Calculated properties

* gaseous InFI, name: fluoroiodoindium: ωB97X-D3(BJ) r(In-F) 1.962 Å, r(In-I) 2.649 Å, θ(F–In–I) 119 °
* post-reaction complex of the ligand exchange InF3 + Al(CH3)3 → In(CH3)F2 + Al(CH3)2F in the gas phase, singlet: ωB97X-D3(BJ) In-F bond length (bond that breaks during the reaction) 2.14 Å, MBO(In–F) for the bond broken during the reaction 0.32, Al-C bond length (bond that breaks during the reaction) 4.46 Å, MBO(Al–C) for the bond broken during the reaction 0.00, distance between the In and C atoms that become bonded in the reaction 2.10 Å, MBO of the In–C bond that forms in the reaction 1.13
* gaseous InF2(OH)⁺, doublet, cation of: difluoro(hydroxo)indium: ωB97X-D3(BJ) In(center)–F(ligand) distance 1.864 Å, r(In-O) 2.281 Å, ∠F–In–F 165 °, θ(F–In–O) 97 °
* gas-phase ligand-exchange reaction InF3 + BH3 → InHF2 + BH2F: ωB97X-D3(BJ) internuclear separation of the reacting In–F bond in the first reactant 1.92 Å, Mayer bond index for the In-F bond that reacts in the first reactant 0.91, Hirshfeld atomic charge on indium in reactant 1 0.99 e, internuclear distance of the reacting B–H bond in the second reactant 1.20 Å, Mayer's bond order for the reacting boron-hydrogen bond in the second-listed reactant 0.98, charge on the boron centre in the second reactant by Hirshfeld partitioning 0.18 e